crystal  system  functional  remark  Zn 2p3/2 core-level binding energy (CLBE, from the surface's pre-adsorption vacuum level, aligned to one measured peak) [eV]
hydroxylated wurtzite ZnO(0001) (5.6 bridging OH/nm²)  surface Zn atom (bonded to 3 O, and to Cl of the adsorbate; 1.3 Å below the adsorbate-free surface's top heavy atom) beside reacted SiMe3Cl (split into C3H9Si (on O) and Cl (on Zn)), coverage = 0.92/nm2  PBEsol ΔSCF on r²SCAN+rVV10 geometries  its lab check passed, but had no case like this; the slab has an unscreened polarization field; the slab's own field lowers the top's lines by roughly 0.2 eV against the substrate's; its calibration, in a metal, may not carry over; other products may be lower  1024.41
amorphous InGaZnO4 surface at a coverage of 6.9 OH per nm²  surface Zn atom (bonded to 3 O, and to O of the adsorbate; 3.4 Å below the adsorbate-free surface's top heavy atom) beside the adsorbed product of the step O-Zr(NEtMe)3* + H2O → O-Zr(NEtMe)2(OH)* + HNEtMe (earlier: Zr(NEtMe)4 binds at O-H and loses NEtMe as HNEtMe), coverage = 0.86/nm2  r²SCAN ΔSCF on r²SCAN+rVV10 geometries  its lab check passed, but had no case like this; one small patch, and a learned potential made the glass; the surface is metastable, as it has a lower form; its calibration, in a metal, may not carry over; the product may have lower forms  1025.86